Calculated properties

Calculations on thermal ALD of Cu on Cu(111) from Cu(hfac)(cod), then HI, then H2 (doses: 10 Pa for 2 s then 100 Pa for 10 s then 100 Pa for 10 s, with 5 s purges, cod: 1,5-cyclooctadiene, hfac: hexafluoroacetylacetonate) with a mean-field microkinetic model on RPBE//rev-vdW-DF2 (worse than guessing on published processes) (remark: this model missed its lab check; the precursor already loosens a ligand as it lands; the model has no sink for the precursor's carbon, so any that stays limits growth; no growth of Cu; that may be false, as this functional puts deposition too far uphill) yield a net Cu growth per cycle (100 °C) of 0.00 atoms/nm² and a net Cu growth per cycle (200 °C) of -0.011 atoms/nm².

With DFT-PBEsol, we obtain for the band of the bend of OH bonded to Al and Si (one mode per cell) at the reacting site before the step Al-O-H* + Hf(NMe2)4 → Al-O-Hf(NMe2)3* + HNMe2 (earlier: AlMe3 monomer binds at O-H and loses Me as CH4, then H2O replaces the grafted group's Me with OH, releasing CH4 (twice)) on hydroxylated α-cristobalite SiO₂(101) (single silanols, 4.9 OH/nm²) (computational cell 1.6 nm² in area) (remark: not checked against measurements) an infrared intensity (per cell, field normal to the surface) of 110 km/mol.

Calculations on the gas-phase dissociation WO2(OMe)2 → WO(OMe)2 + O with CCSD(T)//ωB97X-D3(BJ) (remark: not checked against measurements) yield a bond dissociation energy at 0 K of 6.89 eV.

With HSE06 on r2SCAN geometries, we obtain for an O atom (bonded to 1 Ga and 3 Zn; 3.80 Å from the defect) at an O vacancy (charge +2; the missing O was bonded to 1 Ga and 3 Zn; nearest metals Ga at 2.0 Å, Zn at 2.1 Å, Zn at 2.7 Å, Zn at 2.8 Å and Ga at 3.4 Å) in amorphous InGaZnO_x (In/Ga/Zn molar ratio 1/3/6) (remark: such values missed their lab check; a learned potential made the glass; the sign means little, as η is near 1) a quadrupole coupling C_Q of ¹⁷O of 1.40 MHz.

Calculations on the SiGe model cluster SiH₂(GeH₃)-GeH₃ at the first transition state of its silicon–germanium bond cleavage by HF in aqueous medium (4 further explicit waters, etchant at 1 mol/L, associative path; at this point: Si-F forms and 2 H transfers) with B3LYP-D4/C-PCM yield a Si-Ge distance (bond to the leaving group) of 2.479 Å, a magnitude of the imaginary frequency of 456 cm-1, a Si-F distance (forming bond) of 2.057 Å and an angle between the forming bond and the bond to the leaving group of 177 degrees.

With r2SCAN-D4/SMD//B3LYP-D4, we obtain for the aqueous cleavage of the Si-O bond of Si(OH)3-OSi(NH2)3 (a cluster model of silicon oxynitride) by water (helped by H3PO4) (3 further explicit waters, etchant at 1 mol/L, associative path) (remark: this method missed its lab check) a Gibbs energy of the reactant complex relative to the separated reactants (25 °C) of -28.6 kJ/mol, a Gibbs energy of the first transition state relative to the separated reactants (Si-O forms and 2 H transfers, 25 °C) of 27.6 kJ/mol, a Gibbs energy of the first intermediate relative to the separated reactants (adduct, 25 °C) of 24.7 kJ/mol, a Gibbs energy of the second intermediate relative to the separated reactants (adduct, 25 °C) of 57.0 kJ/mol and a Gibbs energy of the product complex relative to the separated reactants (25 °C) of -18.8 kJ/mol.

Calculations on the reaction Si-O + H2 → Si-H + H-O of one molecule with one Si-O bond in non-crystalline La₂Si₂O₇ (bond with the minimum transition-state energy among those sampled) with PBE0-D3(BJ) on r2SCAN+rVV10 geometries (remark: barely checked against measurements; a learned potential made the glass; probably about 0.2 eV too low, to judge by coupled cluster on molecules; the search is unsure in glasses with a metal; the attacked bond doesn't fully break) yield an activation barrier (from the molecule's lowest state beside the bond) of 1.17 eV.

With DFT-r2SCAN, we obtain for a Ga atom (bonded to 5 O; to 4 O without the defect; 3.97 Å from the defect) at an O vacancy with one H 2.5 Å away (charge -1; as H on metal; the missing O was bonded to 3 Ga; the metals nearest to the vacant site are Ga at 1.1 Å, Ga at 1.6 Å, Ga at 2.5 Å, Ga at 3.1 Å and Ga at 3.4 Å) in amorphous Ga2O3 (remark: not checked against measurements; a learned potential made the glass; metals trap two of the electrons; without the cell's charged background, about 0.2 eV higher per unit of positive charge; with the core hole its sign may differ) an initial-state Ga 1s binding-energy shift (relative to its element's mean in the defect-free film) of -0.18 eV and an initial-state Ga 1s binding-energy shift (relative to the same atom without the defect) of -0.12 eV.